Formula & System & Theory & Remark & Binding energy per unit area between the two layers [J/m²] \\
\hline
Sb$_{2}$Te$_{3}$ & ultrathin sheet, bilayer, 180° twist, Te on top of Sb & PBE+D3(BJ) & - & 0.436 \\
ordered GaSe$_{0.5}$S$_{0.5}$ & ultrathin sheet, two monolayers in the same orientation, sulfur above gallium & PBEsol+D3 & - & 0.372 \\
BiSbSeTe2 & sheet, two layers, turned 180°, Te over Sb & PBE+D3(BJ) & - & 0.413 \\
ordered In$_{0.5}$Ga$_{0.5}$Te & ultrathin sheet, untwisted bilayer, Te facing a hollow of the other layer & PET-MAD-S 1.6+D3(BJ) (machine-learned potential) & - & 0.270 \\
Bi$_{2}$Te$_{3}$ (bismuth telluride) & ultrathin sheet, two monolayers in the same orientation, tellurium above bismuth & RPBE+D3 & - & 0.268 \\
GeSe & ultrathin sheet, bilayer, 0° twist, Ge atop Ge & DFT-LDA & - & 0.211 \\
MoS$_{2}$ (molybdenum sulfide) & ultrathin sheet, 180°-twisted bilayer with S in the hollow position & vdW-DF-cx & - & 0.425 \\
ScBiSe$_{2}$Te & ultrathin sheet, bilayer, 180° twist, Te on top of Sc & PET-OMAD-S+D3(BJ) (machine-learned potential) & - & 0.722 \\
WSSe & sheet, two layers, parallel, Se over W & PET-OMat-S+D3(BJ) (machine-learned potential) & - & 0.534 \\
SnS$_{2}$ (tin sulfide) & ultrathin sheet, bilayer, one layer rotated by 180°, S over deeper-lying S & MACE-MPA-0+D3(BJ) (machine-learned potential) & - & 0.391 \\
InGaS2 & sheet, two layers, parallel, S over a hollow & rev-vdW-DF2 & - & 0.253 \\
InS (indium sulfide) & ultrathin sheet, untwisted bilayer, S facing a hollow of the other layer & PBE+D3(BJ) & - & 0.286 \\
WSeTe & ultrathin sheet, untwisted bilayer, Te facing a hollow of the other layer & PBE+D3(BJ) & - & 0.583 \\
PtSSe & ultrathin sheet, 180°-twisted bilayer, Se-on-Se stacking & PBE+D3(BJ) & - & 0.505 \\
MoSe$_{2}$ (molybdenum selenide) & ultrathin sheet, bilayer, 180° twist, Se on top of Mo & PET-OMAD-S+D3(BJ) (machine-learned potential) & - & 0.842 \\
SbGaSe$_{2}$S & ultrathin sheet, bilayer, 180° twist, Se on top of S & PBE+D3(BJ) & - & 0.228 \\
ordered AlTe$_{0.5}$Se$_{0.5}$ & ultrathin sheet, two monolayers in the same orientation, selenium above tellurium & PBE+D3(BJ) & - & 0.184 \\
InTe & sheet, two layers, turned 180°, Te over a hollow & PBE+D3(BJ) & - & 0.313 \\
PtSe2 & sheet, two layers, turned 180°, Se over a deeper Se & PET-OMat-S+D3(BJ) (machine-learned potential) & - & 0.541 \\
Cd$_{2}$PCl & ultrathin sheet, untwisted bilayer, Cd facing a hollow of the other layer & SevenNet-0+D3(BJ) (machine-learned potential) & - & 0.187 \\
HfSe$_{2}$ (hafnium selenide) & ultrathin sheet, two monolayers in the same orientation, selenium above hafnium & PBE+D3(BJ) & - & 0.361 \\
PtO$_{2}$ (platinum oxide) & ultrathin sheet, bilayer, 0° twist, O atop O & vdW-DF-C09 & - & 0.362 \\
BiSbTe$_{3}$ & ultrathin sheet, bilayer, 180° twist, Te on top of Bi & PBE+D3(BJ) & - & 0.420 \\
GaSe (gallium selenide) & ultrathin sheet, untwisted bilayer, Se facing a hollow of the other layer & PET-OMAD-S+D3(BJ) (machine-learned potential) & - & 0.469 \\
GeBi2SeTe3 & sheet, two layers, turned 180°, Se over Bi & HSE03 & doubtful: it includes the strain energy of another functional's geometry & -0.020 \\
TiS$_{2}$ (titanium sulfide) & ultrathin sheet, two monolayers in the same orientation, sulfur above titanium & vdW-DF-cx & - & 0.356 \\
C & ultrathin sheet, bilayer, 0° twist, C atop C & HSE & doubtful: it includes the strain energy of another functional's geometry & -0.049 \\
SnSSe & ultrathin sheet, bilayer, 0° twist, S atop S & PET-OMAD-S+D3(BJ) (machine-learned potential) & - & 0.504 \\
SnTe$_{2}$ (tin telluride) & ultrathin sheet, 180°-twisted bilayer, Te-on-Te stacking & RPBE+D3 & - & 0.161 \\
CdCl$_{2}$ (cadmium chloride) & ultrathin sheet, bilayer, one layer rotated by 180°, Cl over deeper-lying Cl & PET-OMAD-S+D3(BJ) (machine-learned potential) & - & 0.261 \\
Bi2SeTe2 & sheet, two layers, turned 180°, Te over Te & r2SCAN+D3(BJ) & - & 0.307 \\
InGaSSe & ultrathin sheet, two monolayers in the same orientation, selenium above indium & r2SCAN+D3(BJ) & - & 0.254 \\